Calculated properties

compound & space group & method & formation enthalpy [eV per atom] \\
\hline
BaSrFeH6 & F-43m, no. 216 & DFT-PBE & -0.58 \\